First-principles data

## NiAuIn2(11-20) surface in P-3m1, trigonal, 8.3 Å thick layer
r²SCAN results
work function: 4.28 eV

## BaLa3 in P4/mmm, (110) surface, 7.9 Å film
HSE results
work function: 2.53 eV

## PbSnSe2(100) surface in Cmmm, orthorhombic, 10.6 Å thick layer
r²SCAN results
remark: doubtful
work function: 4.20 eV

## FeAs4 in C2/m, (001) surface, 4.6 Å film
HSE results
remark: doubtful
work function: 4.46 eV

## CaLaSi2, (001) slab, thickness t ≈ 13 Å (ordered-cell indices), Sn substitution at the outermost Si sites
WC results
work function: 3.96 eV

## MgNi4Ga3(10-10) surface in R-3m, rhombohedral, 5.9 Å thick layer
r2SCAN+rVV10 results
work function: 4.24 eV

## CrMoAs2(010) surface in Pmc21, orthorhombic, 12.5 Å thick layer
GGA-PBEsol results
work function: 3.52 eV

## Ni5SnAs2(001) surface in Immm, orthorhombic, 5.6 Å thick layer
WC results
work function: 4.91 eV

## ScAg8 in I4/mmm, (110) surface, 12.2 Å film
r²SCAN results
work function: 4.05 eV

## Ti3Au5 in P4/mmm, (110) surface, 7.2 Å film
GGA-PBEsol results
work function: 4.59 eV

## ZrAuIn in F-43m, (110) surface, 20.4 Å film
r2SCAN+SOC results
work function: 4.13 eV

## La3In2, (010) film, about 7 Å thick, with Pb for the outermost In
v2-sregTM results
work function: 3.87 eV

## Y3Ru2In(110) surface in P4/mmm, tetragonal, 9.7 Å thick layer
r²SCAN results
work function: 3.59 eV

## MgZrAl(10-10) surface in P-62m, hexagonal, 6.8 Å thick layer
WC results
work function: 3.41 eV

## ZrIr2Si(001) surface in Cmcm, orthorhombic, 13.8 Å thick layer
v2-sregTM results
work function: 4.51 eV

## CaZn3Ga(100) surface in I4mm, tetragonal, 8.3 Å thick layer
r²SCAN results
work function: 3.44 eV